bare Cu(100), ordered monolayer of the phosphonic acid C12H11O3P (R-PO(OH)2 → RPO3H* + ½ H2, R = biphenyl-4-yl)
functional: rev-vdW-DF2
remark: not checked against measurements; a small difference, which magnifies errors
reaction energy ΔEr per molecule inserted into the monolayer (from 3.94 to 4.51 molecules/nm², negative if downhill): -1.6 eV

amorphous SiO2 with 4.1 OH per nm², inhibitor layer of 2,2,6,6-tetramethyl-3,5-heptanedione (enol) (bound by Hthd + OH* → C11H19O2* + H2O), 1.45 nm² cell
functional: ωB97M-V//r²SCAN+rVV10
remark: r2SCAN+rVV10 missed its lab check on layers' densities and losses; one patch of a glass that a learned potential made; the full layer is unfavourable at 200 °C and 100 Pa; the slab has a lower form
coverage-dependent reaction energy per added molecule (0.7 to 1.4 molecules per nm²): -0.09 eV
coverage-dependent reaction energy per added molecule (1.4 to 2.1 molecules per nm²): 1.07 eV

(0001) face of bare ruthenium, ordered monolayer of the phosphonic acid C2H7O3P (R-PO(OH)2 → RPO3H* + ½ H2, R = ethyl)
functional: optB88-vdW on rev-vdW-DF2 geometries
remark: not checked against measurements; a small difference, which magnifies errors
reaction energy ΔEr per molecule inserted into the monolayer (from 3.17 to 3.97 molecules/nm², negative if downhill): -2.4 eV
reaction energy ΔEr per molecule inserted into the monolayer (from 3.97 to 4.54 molecules/nm², negative if downhill): -2.7 eV

Si(111), with one H on each top Si atom, ordered monolayer of the alkene C10H20 (Si-H* + R-CH=CH2 → Si-CH2CH2R*, R = octyl)
functional: rev-vdW-DF2
remark: not checked against measurements; a small difference, which magnifies errors
reaction energy ΔEr per molecule inserted into the monolayer (from 3.13 to 3.91 molecules/nm², negative if downhill): -2.4 eV
reaction energy ΔEr per molecule inserted into the monolayer (from 3.91 to 5.21 molecules/nm², negative if downhill): 0.1 eV

(110) face of bare molybdenum, ordered monolayer of the carboxylic acid C12H24O2 (R-COOH → RCOO* + ½ H2, R = undecyl)
functional: rev-vdW-DF2
remark: not checked against measurements; a small difference, which magnifies errors; at one density or more, a carboxylate has bent over, and binds through its carbon too
reaction energy ΔEr per molecule inserted into the monolayer (from 3.58 to 4.09 molecules/nm², negative if downhill): -2.6 eV
reaction energy ΔEr per molecule inserted into the monolayer (from 4.09 to 4.77 molecules/nm², negative if downhill): -3.2 eV

bare tungsten(110), inhibitor layer of benzoic acid (bound by PhCOOH → C7H5O2* + ½ H2), lateral cell area: 1.48 nm²
functional: optB88-vdW//r²SCAN+rVV10
remark: r2SCAN+rVV10 missed its lab check on layers' densities and losses
coverage-dependent reaction energy per added molecule (0 to 0.7 molecules per nm²): -3.66 eV
coverage-dependent reaction energy per added molecule (0.7 to 1.3 molecules per nm²): -3.98 eV
coverage-dependent reaction energy per added molecule (1.3 to 2 molecules per nm²): -4.06 eV
coverage-dependent reaction energy per added molecule (2 to 2.7 molecules per nm²): -1.20 eV

aminated monoclinic HfO2(001), with 3.8 bridging NH2 and 3.8 bridging OH per nm², inhibitor layer of butanethiol (bound by BuSH + NH2* → C4H9S* + NH3), 1.06 nm² cell
functional: ωB97M-V//r²SCAN+rVV10
remark: r2SCAN+rVV10 missed its lab check on layers' densities and losses; the slab has a lower form
coverage-dependent reaction energy per added molecule (0 to 0.9 molecules per nm²): -0.27 eV
coverage-dependent reaction energy per added molecule (0.9 to 1.9 molecules per nm²): -0.38 eV
coverage-dependent reaction energy per added molecule (1.9 to 2.8 molecules per nm²): -0.49 eV
coverage-dependent reaction energy per added molecule (2.8 to 3.8 molecules per nm²): -0.57 eV

amorphous Si3N4 with surface densities of 4.3 NH2 and 4.3 NH per nm², inhibitor layer of butylamine (bound by BuNH2 → C4H11N*), lateral cell area: 1.16 nm²
functional: ωB97M-V//r²SCAN+rVV10
remark: r2SCAN+rVV10 missed its lab check on layers' densities and losses; one patch of a glass that a learned potential made; sensitive to the site; the slab has a lower form
coverage-dependent reaction energy per added molecule (0 to 0.9 molecules per nm²): -0.93 eV